When SrIn2SnO6 (space group R-3, no. 148) is calculated with PBEsol, the bulk elastic modulus is 93 GPa.
We ran LDA on an As atom occupying a N lattice site (next to 2 Nb and 3 Ta) in TaNbN2 (space group P321, no. 150) (site fraction 1/18) (remark: doubtful: it includes the strain energy of another functional's geometry) and found that its substitution energy is 6.85 eV.
When a Br atom occupying a S lattice site in Cd4STe3 (space group Pmm2, no. 25) (site fraction 1/4) is calculated with AM05 (remark: doubtful: it includes the strain energy of another functional's geometry), the substitution energy is 0.48 eV.
We ran HSE06 on the (010) surface of LiO3 (space group Imm2) (9.9 Å film) and found that its calculated energy gap is 0.00 eV.